We ran r2SCAN meta-GGA on an ordered substitutional alloy with Cd occupying 1/8 of the Ga sites in GaAs (F$\bar{4}$3m, No. 216) (neutral Ga7CdAs8 cell of symmetry F-43m, in tension along [111], other stresses relaxed) and found that its dilatation at 15% applied strain in tension is 9.8 %, its dilatation at 16.2% applied strain in tension is 10.9 % and its dilatation at 17.5% applied strain in tension is 12.0 %.
We ran ωB97M-V//ωB97X-D3(BJ) on the homogeneous gas reaction in which Rh(CH$_{2}$CHCH$_{2}$)$_{3}$ and SiH$_{2}$Cl$_{2}$ swap ligands to yield Rh(CH$_{2}$CHCH$_{2}$)$_{2}$Cl and SiH$_{2}$ClCH$_{2}$CHCH$_{2}$ (remark: not checked against measurements; part of the path wasn't followed, so the barrier may be higher) and found that its activation enthalpy ΔH‡ at 298 K for the singlet pathway from isolated reactants is 66.2 kJ mol⁻¹.
We ran PBEsol on HSE06 geometries on an interstitial carbon atom in AlN (charge +3, spin 1/2, about C3v symmetry, nucleus: Al with 4 N at 1.81 to 1.94 Å and 1 C at 2.24 Å, 2.24 Å from the atom with the most spin, mean of 3 alike) (remark: this charge is never the stable one; a lower, rearranged state exists; the sign means little, as η is near 1) and found that its ²⁷Al quadrupolar coupling constant is -13.7 MHz.
We ran a mean-field microkinetic model on optB88-vdW//rev-vdW-DF2 (worse than guessing on published processes) on thermal ALD of Rh on Rh(111) from Rh(C2H4)2Cp, then NH3, then H2 (doses: 10 Pa for 2 s then 100 Pa for 10 s then 100 Pa for 10 s, with 5 s purges) (remark: this model missed its lab check; the model has no sink for the precursor's carbon, so any that stays limits growth; no sign that the precursor is stable) and found that its atomic layer deposition window, upper temperature (scanned 50–400 °C) is 400 °C.